r²SCAN+rVV10 gives GaInSe2 in #31 a magnetic moment of 0.00 μB/atom.

r2SCAN meta-GGA predicts that AlCs2F6Li in #225 has a magnetic moment of 0.00 μB/atom.

r²SCAN+rVV10 predicts that corundum-type Mg4Ta2O9 in P-3c1 has a magnetic moment of 0.00 μB/atom.

r2SCAN meta-GGA gives C4Ti3Zr in #221 a magnetic moment of 0.00 μB/atom.

r2SCAN meta-GGA predicts that Al2Ca3Ge2 in #71 has a magnetic moment of 0.00 μB/atom.

r2SCAN meta-GGA gives Al6TiW in #123 a magnetic moment of 0.00 μB/atom.

DFT (PBEsol) predicts that BCa3N4 in #65 has a magnetic moment of 0.00 μB/atom.

r2SCAN meta-GGA gives CaK2O4Ti in #82 a magnetic moment of 0.00 μB/atom.

r²SCAN+rVV10 gives Bi4OI in P-3m1 a magnetic moment of 0.00 μB/atom.

r²SCAN+rVV10 gives Au2BiP2 in C2/m a magnetic moment of 0.00 μB/atom.

DFT (PBEsol) gives Re2Al3Si in P4mm a magnetic moment of 0.00 μB/atom.

r²SCAN+rVV10 predicts that LaIrSi2P in I4mm has a magnetic moment of 0.00 μB/atom.

r2SCAN meta-GGA predicts that Na2Tl in I4/mmm has a magnetic moment of 0.00 μB/atom.

r2SCAN meta-GGA gives AlF6Lu in #11 a magnetic moment of 0.00 μB/atom.

r2SCAN meta-GGA predicts that NiPt3S4 in #65 has a magnetic moment of 0.00 μB/atom.

r2SCAN meta-GGA predicts that BiTiBO5 in P21/c has a magnetic moment of 0.00 μB/atom.

r²SCAN+rVV10 gives BaBi8La7 in #225 a magnetic moment of 0.00 μB/atom.

r2SCAN meta-GGA predicts that DyPd2Tl in Fm-3m (remark: 4f moments left out) has a magnetic moment of 0.00 μB/atom.

DFT (PBE) gives RuBe in Pm-3m a magnetic moment of 0.00 μB/atom.

r²SCAN+rVV10 predicts that SrTe4Y2 in #10 has a magnetic moment of 0.00 μB/atom.

DFT (PBEsol) predicts that Bi2GaMg2 in #164 has a magnetic moment of 0.00 μB/atom.

r2SCAN meta-GGA gives KLiO3Se in #9 a magnetic moment of 0.00 μB/atom.

r2SCAN meta-GGA predicts that NiSb3Zr5 in #193 has a magnetic moment of 0.00 μB/atom.

r²SCAN+rVV10 predicts that Ag2Al4Hg5Se12 in #4 has a magnetic moment of 0.00 μB/atom.

vdW-DF-cx predicts that AgBr6HfIn in #146 has a magnetic moment of 0.00 μB/atom.

r2SCAN meta-GGA gives AlNaS4Sn in #82 a magnetic moment of 0.00 μB/atom.

r2SCAN meta-GGA gives Br3Cl3CuNb in #146 a magnetic moment of 0.00 μB/atom.

DFT (PBEsol) predicts that As2OsRh in #31 has a magnetic moment of 0.00 μB/atom.

r²SCAN+rVV10 predicts that TiNbB2F2 in P3m1 has a magnetic moment of 0.00 μB/atom.

r2SCAN meta-GGA predicts that As2Pd2Y in #139 has a magnetic moment of 0.00 μB/atom.

r2SCAN meta-GGA predicts that CaHgOBr2 in P21/c has a magnetic moment of 0.00 μB/atom.

optB86b-vdW predicts that ClINbS2 in #2 has a magnetic moment of 0.00 μB/atom.